{"compound": "PdAu3Al", "space_group": "C2/m", "system": "neutral N interstitial, 30-atom cell, from the pure elements", "method": "OFR2", "remark": "doubtful: it includes the strain energy of another functional's geometry", "ΔE_f [eV]": 1.25}
{"compound": "ScZn2Ge", "space_group": "P4/mmm", "system": "neutral Sc vacancy, 32-atom cell, from the pure elements", "method": "PBEsol", "remark": "doubtful", "ΔE_f [eV]": 2.78}
{"compound": "As2 Ga1 In1", "space_group": "I-42m", "system": "neutral arsenic on the gallium site (As(Ga)) (site 1 of 2), 32-atom supercell, referenced to the pure elements", "method": "r²SCAN-L", "remark": "doubtful: it includes the strain energy of another functional's geometry", "ΔE_f [eV]": 2.19}
{"compound": "Mg7 O8 Zn1", "space_group": "P4/mmm", "system": "neutral magnesium vacancy defect (Vac(Mg)) (site 4 of 4), 32-atom supercell, referenced to the pure elements", "method": "PBEsol", "ΔE_f [eV]": 7.69}
{"compound": "HfRuRhIn", "space_group": "F-43m", "system": "neutral Rh-on-Hf antisite, 32-atom cell, from the pure elements", "method": "PET-OMAD-S (machine-learned potential)", "ΔE_f [eV]": 3.11}
{"compound": "Br1 I1 N2 Sr4", "space_group": "R-3m", "system": "neutral strontium vacancy defect (Vac(Sr)) (site 2 of 2), 32-atom supercell, referenced to the pure elements", "method": "BEEF-vdW", "remark": "doubtful: it includes the strain energy of another functional's geometry", "ΔE_f [eV]": 3.94}
{"compound": "Ta2Ge", "space_group": "I4/mcm", "system": "neutral Ge vacancy, 24-atom cell, Ta-rich", "method": "rVV10", "ΔE_f [eV]": 1.16}
{"compound": "Mo3 W1 Zr2", "space_group": "R-3m", "system": "neutral tungsten on the zirconium site (W(Zr)), 24-atom supercell, referenced to the pure elements", "method": "PET-OMAD-S (machine-learned potential)", "ΔE_f [eV]": 1.55}
{"compound": "C5 Ta3 Ti1 V1", "space_group": "R3m", "system": "neutral vanadium on the titanium site, 40-atom supercell, referenced to the pure elements", "method": "MACE-MPA-0 (machine-learned potential)", "ΔE_f [eV]": 1.03}
{"compound": "Nb2 P4 Ta1 W1", "space_group": "Pmm2", "system": "neutral interstitial nitrogen atom (N(i)), 32-atom supercell, referenced to the pure elements", "method": "PET-MAD-S 1.6 (machine-learned potential)", "ΔE_f [eV]": 1.68}
{"compound": "Cd3 Se4 Zn1", "space_group": "P-43m", "system": "neutral zinc interstitial (Zn(i)), 32-atom supercell, referenced to the pure elements", "method": "PBEsol", "ΔE_f [eV]": 1.77}
{"compound": "Cl1 Cs5 F4", "space_group": "C2/m", "system": "neutral interstitial hydrogen atom (H(i)), 30-atom supercell, referenced to the pure elements", "method": "r2SCAN", "remark": "doubtful: it includes the strain energy of another functional's geometry", "ΔE_f [eV]": 3.56}